Relaxed structures from a DFT study of SiH3SiHSiH3 adsorbed on Si-terminated CoSi2(111) precovered with 4.0 (Cp) per nm²

They can include metastable forms and reference structures, such as a clean host or a free molecule. Learned potentials proposed many of the starting structures, and made any amorphous part.

A slab (C30Co48H30Si96), relaxed in rev-vdW-DF2 with the first 72 atoms held:
204
Lattice="13.1029 0 0 -6.5515 11.3475 0 0 0 30" pbc="T T F"
Si 4.368 0 6
Si 10.919 0 6
Si 1.092 1.891 6
Si 7.643 1.891 6
Si -2.184 3.783 6
Si 4.368 3.783 6
Si 1.092 5.674 6
Si 7.643 5.674 6
Si -2.184 7.565 6
Si 4.368 7.565 6
Si -5.46 9.456 6
Si 1.092 9.456 6
Co 2.184 0 6.772
Co 8.735 0 6.772
Co -1.092 1.891 6.772
Co 5.46 1.891 6.772
Co 2.184 3.783 6.772
Co 8.735 3.783 6.772
Co -1.092 5.674 6.772
Co 5.459 5.674 6.772
Co -4.368 7.565 6.772
Co 2.184 7.565 6.772
Co -1.092 9.456 6.772
Co 5.459 9.456 6.772
Si 0 0 7.544
Si 6.551 0 7.544
Si 3.276 1.891 7.544
Si 9.827 1.891 7.544
Si 0 3.783 7.544
Si 6.551 3.783 7.544
Si -3.276 5.674 7.544
Si 3.276 5.674 7.544
Si 0 7.565 7.544
Si 6.551 7.565 7.544
Si -3.276 9.456 7.544
Si 3.276 9.456 7.544
Si 2.184 0 9.088
Si 8.735 0 9.088
Si -1.092 1.891 9.088
Si 5.46 1.891 9.088
Si 2.184 3.783 9.088
Si 8.735 3.783 9.088
Si -1.092 5.674 9.088
Si 5.459 5.674 9.088
Si -4.368 7.565 9.088
Si 2.184 7.565 9.088
Si -1.092 9.456 9.088
Si 5.459 9.456 9.088
Co 0 0 9.861
Co 6.551 0 9.861
Co 3.276 1.891 9.861
Co 9.827 1.891 9.861
Co 0 3.783 9.861
Co 6.551 3.783 9.861
Co -3.276 5.674 9.861
Co 3.276 5.674 9.861
Co 0 7.565 9.861
Co 6.551 7.565 9.861
Co -3.276 9.456 9.861
Co 3.276 9.456 9.861
Si 4.368 0 10.633
Si 10.919 0 10.633
Si 1.092 1.891 10.633
Si 7.643 1.891 10.633
Si -2.184 3.783 10.633
Si 4.368 3.783 10.633
Si 1.092 5.674 10.633
Si 7.643 5.674 10.633
Si -2.184 7.565 10.633
Si 4.368 7.565 10.633
Si -5.46 9.456 10.633
Si 1.092 9.456 10.633
Si 3.197 9.453 12.144
Si 0.061 0.021 12.166
Si 6.569 0.009 12.18
Si 3.207 1.878 12.179
Si 9.767 1.911 12.164
Si 0.048 3.765 12.18
Si 6.579 3.782 12.172
Si 3.21 5.655 12.165
Si 9.762 5.668 12.164
Si 6.601 7.532 12.167
Si 0.026 7.556 12.182
Si -3.338 9.458 12.167
Co 10.885 0.025 12.844
Co 4.336 -0.001 12.916
Co 4.329 3.772 12.907
Co 10.911 3.781 12.875
Co -2.217 7.564 12.898
Co 4.33 7.55 12.873
Co 7.63 1.898 13.076
Co 1.076 5.658 13.13
Co 1.075 9.466 13.066
Co 7.63 9.453 13.116
Co 1.086 1.867 13.2
Co 7.626 5.662 13.157
Si 5.391 9.463 13.319
Si 11.961 1.898 13.528
Si -1.154 5.671 13.52
Si 5.395 5.665 13.527
Si -1.154 9.457 13.541
Si 5.408 1.889 13.554
Si 8.802 0.002 13.728
Si -4.312 7.554 13.746
Si 2.228 7.561 13.713
Si 2.239 3.769 13.756
Si 8.817 3.776 13.754
Si -4.294 11.329 13.796
Si 4.698 11.288 15.123
Si -1.864 3.775 15.201
Si 4.693 3.793 15.25
Si 4.686 7.548 15.199
Si -1.883 7.592 15.216
Si 4.667 0.034 15.255
Si 1.522 9.479 15.35
Si 8.083 1.861 15.357
Si 1.543 5.66 15.45
Co 5.943 9.423 15.38
Si 8.089 5.579 15.467
Si -4.973 9.408 15.478
Si 1.526 1.858 15.556
Co -0.7 1.855 15.724
Co -0.696 5.687 15.706
Co 5.865 5.672 15.712
Co -0.695 9.495 15.739
Co 5.889 1.915 15.754
Co 2.586 3.776 16.023
Co -3.988 7.5 16.025
Co 2.573 7.615 15.99
Co 9.171 3.655 16.119
Co -3.988 11.294 16.094
Co 2.624 11.303 16.064
Si 0.316 7.592 16.48
Si 6.906 0.01 16.573
Si 10.325 1.804 16.583
Si -6.333 11.228 16.639
Si 3.809 1.924 16.742
Si 0.248 3.787 16.691
Si 6.864 3.802 16.729
Si -2.788 5.638 16.687
Si 3.79 5.721 16.735
Si 6.796 7.604 16.661
Si 3.935 9.443 16.664
Si -2.743 9.381 16.825
C 9.143 3.585 18.173
C 5.042 9.409 18.249
H 3.924 0.315 18.322
C 6.008 8.194 18.392
C 5.993 10.637 18.38
C 7.673 3.837 18.541
C 9.908 4.873 18.471
H -1.401 6.931 18.462
C 3.901 1.39 18.61
H 2.526 5.055 18.578
H 9.56 2.72 18.72
H 1.362 3.43 18.724
C 0.304 3.776 18.655
C 3.4 5.73 18.658
H 11.998 0.148 18.791
H 5.513 7.307 18.805
C -2.587 8.858 18.772
H 2.284 7.714 18.881
C -1.467 7.904 18.941
H -3.596 8.429 18.853
H -2.229 4.727 18.967
H 7.205 3.045 19.139
H 1.701 1.499 19.165
H 6.091 1.453 19.185
H -0.645 1.772 19.173
C 7.697 5.161 19.209
C 8.933 5.709 19.199
H 0.668 5.973 19.161
H 4.399 9.41 19.151
C 2.982 7.001 19.319
C 7.066 8.755 19.277
C 7.072 10.105 19.262
C -0.506 2.81 19.448
C 0.201 5.036 19.445
C 2.729 1.65 19.477
C 5.066 1.646 19.49
H 4.834 4.161 19.464
C 4.352 5.123 19.618
H 6.812 5.616 19.649
H 9.208 6.656 19.658
C -2.303 9.911 19.776
H -5.32 10.737 19.796
H 7.749 8.134 19.855
C -0.584 8.407 19.859
H -2.987 10.711 20.044
H 0.342 7.935 20.187
C -1.102 9.654 20.371
C 3.597 7.087 20.53
C -0.955 3.417 20.58
C -0.517 4.803 20.577
C 3.163 2.037 20.71
C 4.616 2.013 20.722
C 4.447 5.923 20.716
H -0.629 10.265 21.139
H 3.484 7.899 21.249
H -0.747 5.538 21.348
H -1.552 2.949 21.363
H 5.236 2.248 21.588
H 2.53 2.308 21.555
H 5.052 5.728 21.602
